Q: What does r2SCAN+rVV10 give for Y-doped tetragonal (P42/nmc) Hf₀.₅Zr₀.₅O₂ with Y on 6.25% of cation sites and compensating vacancies on 1.56% of O sites (coherent with the (111) plane of the polar phase at 0% biaxial strain, in its own most stable orientation, one SQS supercell (Hf₁₅Zr₁₅Y₂O₆₃))?
A: The mean Born effective charge of Y is 3.97 e, the mean Born effective charge of Hf is 5.27 e, the mean Born effective charge of Zr is 5.38 e and the mean Born effective charge of O is -2.66 e.

Task: estimate the r2SCAN+rVV10 result for P21/c monoclinic HfO₂ with cation-site Y (6.25%) and anion-site F (3.12%) (zero external stress, random alloy modelled by one Hf₃₀Y₂O₆₂F₂ SQS).
Answer: mean Born effective charge of Y 3.92 e, mean Born effective charge of Hf 5.11 e, mean Born effective charge of O -2.55 e and mean Born effective charge of F -1.52 e

Q: What does r2SCAN+rVV10 give for the tetragonal P42/nmc phase of HfO₂ with Y (12.5% of cation sites) and Ti (6.25% of cation sites), charge-balanced by vacancies on 3.12% of the O sublattice (zero external stress, random alloy modelled by one Hf₂₆Y₄Ti₂O₆₂ SQS) (remark: the tetragonal cell is distorted, and is tetragonal only on average)?
A: The mean Born effective charge of Y is 3.98 e, the mean Born effective charge of Hf is 5.21 e, the mean Born effective charge of Ti is 4.99 e and the mean Born effective charge of O is -2.60 e.

Task: estimate the r2SCAN+rVV10 result for tetragonal (P42/nmc) ZrO2 with Y on 6.25% of the cation sites and compensating vacancies on 1.56% of the O sites (clamped to the polar phase's (111) plane at +1% biaxial strain, in its own lowest orientation, one quasi-random Zr30Y2O63 cell).
Answer: mean Born effective charge of Y 3.99 e, mean Born effective charge of Zr 5.39 e and mean Born effective charge of O -2.69 e

Task: estimate the r2SCAN+rVV10 result for Y/Nb co-doped tetragonal HfO₂ (P42/nmc) with 3.12% Y and 3.12% Nb on the cation sites (zero external stress, random alloy modelled by one Hf₃₀YNbO₆₄ SQS).
Answer: mean Born effective charge of Y 3.98 e, mean Born effective charge of Hf 5.29 e, mean Born effective charge of Nb 5.96 e and mean Born effective charge of O -2.63 e

Task: estimate the r2SCAN+rVV10 result for polar orthorhombic (Pca21) ZrO2 with Y on 3.12% of the cation sites, Ga on 3.12% of the cation sites and compensating vacancies on 1.56% of the O sites (stress-free, one quasi-random Zr30YGaO63 cell).
Answer: mean Born effective charge of Y 4.02 e, mean Born effective charge of Zr 5.34 e, mean Born effective charge of Ga 3.44 e and mean Born effective charge of O -2.66 e

Q: What does r2SCAN+rVV10 give for P21/c monoclinic ZrO₂ with cation-site Y (6.25%) and anion-site F (3.12%) (zero external stress, random alloy modelled by one Zr₃₀Y₂O₆₂F₂ SQS)?
A: The mean Born effective charge of Y is 3.94 e, the mean Born effective charge of Zr is 5.27 e, the mean Born effective charge of O is -2.63 e and the mean Born effective charge of F is -1.53 e.

Q: What does r2SCAN+rVV10 give for tetragonal (P42/nmc) Hf0.5Zr0.5O2 with Y on 12.5% of the cation sites and Nb on 12.5% of the cation sites (stress-free, one quasi-random Hf12Zr12Y4Nb4O64 cell)?
A: The mean Born effective charge of Y is 4.04 e, the mean Born effective charge of Hf is 5.35 e, the mean Born effective charge of Zr is 5.43 e, the mean Born effective charge of Nb is 5.95 e and the mean Born effective charge of O is -2.65 e.

Q: What does r2SCAN+rVV10 give for ZrO₂ in the polar orthorhombic Pca2_1 structure with Y replacing 6.25% and Si replacing 3.12% of the cations, charge-balanced by vacancies on 1.56% of the O sites (zero external stress, random alloy modelled by one Zr₂₉Y₂SiO₆₃ SQS)?
A: The mean Born effective charge of Y is 4.03 e, the mean Born effective charge of Zr is 5.34 e, the mean Born effective charge of Si is 3.86 e and the mean Born effective charge of O is -2.65 e.

Q: What does r2SCAN+rVV10 give for Y-doped tetragonal (P42/nmc) HfO₂ with Y on 6.25% of cation sites and compensating vacancies on 1.56% of O sites (coherent with the (001) plane of the polar phase at -1% biaxial strain, in its own most stable orientation, one SQS supercell (Hf₃₀Y₂O₆₃))?
A: The mean Born effective charge of Y is 3.97 e, the mean Born effective charge of Hf is 5.24 e and the mean Born effective charge of O is -2.62 e.

Q: What does r2SCAN+rVV10 give for monoclinic ZrO₂ (P21/c) alloyed with Y and Nb at 6.25% and 6.25% of the metal sites, respectively (coherent with the (001) plane of the polar phase at 0% biaxial strain, in its own most stable orientation, one SQS supercell (Zr₂₈Y₂Nb₂O₆₄))?
A: The mean Born effective charge of Y is 4.00 e, the mean Born effective charge of Zr is 5.32 e, the mean Born effective charge of Nb is 6.29 e and the mean Born effective charge of O is -2.65 e.

Q: What does r2SCAN+rVV10 give for polar orthorhombic (Pca21) Hf₀.₅Zr₀.₅O₂ with Y on 6.25% of the cation sites and Ta on 6.25% of the cation sites ((001) film, +2% biaxial strain, one Hf₁₄Zr₁₄Y₂Ta₂O₆₄ SQS)?
A: The mean Born effective charge of Y is 4.00 e, the mean Born effective charge of Hf is 5.25 e, the mean Born effective charge of Zr is 5.33 e, the mean Born effective charge of Ta is 6.21 e and the mean Born effective charge of O is -2.63 e.

Task: estimate the r2SCAN+rVV10 result for tetragonal (P42/nmc) HfO2 with Y on 12.5% of the cation sites and compensating vacancies on 3.12% of the O sites (clamped to the polar phase's (111) plane at +2% biaxial strain, in its own lowest orientation, one quasi-random Hf28Y4O62 cell) (remark: the tetragonal cell is distorted, and is tetragonal only on average).
Answer: mean Born effective charge of Y 3.93 e, mean Born effective charge of Hf 5.16 e and mean Born effective charge of O -2.58 e

Task: estimate the r2SCAN+rVV10 result for monoclinic (P21/c) ZrO2 with Y on 12.5% of the cation sites and Nb on 12.5% of the cation sites (stress-free, one quasi-random Zr24Y4Nb4O64 cell).
Answer: mean Born effective charge of Y 3.96 e, mean Born effective charge of Zr 5.34 e, mean Born effective charge of Nb 6.30 e and mean Born effective charge of O -2.64 e

Q: What does r2SCAN+rVV10 give for tetragonal (P42/nmc) HfO2 with Y on 6.25% of the cation sites, compensating vacancies on 1.56% of the O sites and uncompensated vacancies on 3.12% of the O sites (stress-free, one quasi-random Hf30Y2O61 cell) (remark: the cell is held, and may deform if free)?
A: The mean Born effective charge of Y is 4.00 e, the mean Born effective charge of Hf is 5.13 e and the mean Born effective charge of O is -2.65 e.

Task: estimate the r2SCAN+rVV10 result for cation–anion co-doped tetragonal ZrO₂ (P42/nmc) with Y on 3.12% of cation sites and F on 1.56% of anion sites (zero external stress, random alloy modelled by one Zr₃₁YO₆₃F SQS).
Answer: mean Born effective charge of Y 4.02 e, mean Born effective charge of Zr 5.43 e, mean Born effective charge of O -2.71 e and mean Born effective charge of F -1.63 e

Q: What does r2SCAN+rVV10 give for polar orthorhombic (Pca21) HfO₂ with Y on 6.25% of the cation sites and Nb on 6.25% of the cation sites ((001) film, +2% biaxial strain, one Hf₂₈Y₂Nb₂O₆₄ SQS)?
A: The mean Born effective charge of Y is 3.99 e, the mean Born effective charge of Hf is 5.22 e, the mean Born effective charge of Nb is 6.12 e and the mean Born effective charge of O is -2.60 e.

Task: estimate the r2SCAN+rVV10 result for Y-doped tetragonal (P42/nmc) Hf₀.₅Zr₀.₅O₂ with Y on 12.5% of cation sites and compensating vacancies on 3.12% of O sites (coherent with the (111) plane of the polar phase at -2% biaxial strain, in its own most stable orientation, one SQS supercell (Hf₁₄Zr₁₄Y₄O₆₂)).
Answer: mean Born effective charge of Y 3.97 e, mean Born effective charge of Hf 5.23 e, mean Born effective charge of Zr 5.34 e and mean Born effective charge of O -2.64 e

Task: estimate the r2SCAN+rVV10 result for dual cation-doped m-HfO₂ (P21/c) with Y on 6.25% and Si on 3.12% of cation sites and charge-compensating vacancies on 1.56% of O sites (zero external stress, random alloy modelled by one Hf₂₉Y₂SiO₆₃ SQS).
Answer: mean Born effective charge of Y 3.90 e, mean Born effective charge of Hf 5.09 e, mean Born effective charge of Si 3.97 e and mean Born effective charge of O -2.53 e

Task: estimate the r2SCAN+rVV10 result for ZrO₂ in the polar orthorhombic Pca2_1 structure with Y replacing 12.5% and Ge replacing 6.25% of the cations, charge-balanced by vacancies on 3.12% of the O sites (zero external stress, random alloy modelled by one Zr₂₆Y₄Ge₂O₆₂ SQS) (remark: the polar phase is strongly distorted).
Answer: mean Born effective charge of Y 4.01 e, mean Born effective charge of Zr 5.30 e, mean Born effective charge of Ge 3.92 e and mean Born effective charge of O -2.61 e

Task: estimate the r2SCAN+rVV10 result for monoclinic (P21/c) Hf0.25Zr0.75O2 with Y on 12.5% of the cation sites and compensating vacancies on 3.12% of the O sites (stress-free, one quasi-random Zr21Hf7Y4O62 cell).
Answer: mean Born effective charge of Y 3.94 e, mean Born effective charge of Zr 5.19 e, mean Born effective charge of Hf 5.16 e and mean Born effective charge of O -2.60 e

Task: estimate the r2SCAN+rVV10 result for tetragonal (P42/nmc) ZrO2 with Y on 12.5% of the cation sites and compensating vacancies on 3.12% of the O sites, with the dopants filling adjacent cation planes in turn, normal to the polar phase's a axis (σ = 0, Zr₂₈Y₄O₆₂ supercell) (remark: the tetragonal cell is distorted, and is tetragonal only on average).
Answer: mean Born effective charge of Y 4.01 e, mean Born effective charge of Zr 5.37 e and mean Born effective charge of O -2.68 e

Q: What does r2SCAN+rVV10 give for the tetragonal P42/nmc phase of Hf₀.₅Zr₀.₅O₂ with Y (12.5% of cation sites) and Ti (6.25% of cation sites), charge-balanced by vacancies on 3.12% of the O sublattice (zero external stress, random alloy modelled by one Hf₁₃Zr₁₃Y₄Ti₂O₆₂ SQS) (remark: the tetragonal cell is distorted, and is tetragonal only on average)?
A: The mean Born effective charge of Y is 3.97 e, the mean Born effective charge of Hf is 5.25 e, the mean Born effective charge of Zr is 5.36 e, the mean Born effective charge of Ti is 4.58 e and the mean Born effective charge of O is -2.63 e.